Calculated properties

| Formula | Space group | Theory | Magnetic moment per atom [Bohr magnetons per atom] |
|---|---|---|---|
| rhombohedral Cr2 Mn1 Se6 Sn1 | R3 | HSE06 hybrid DFT | 1.1 |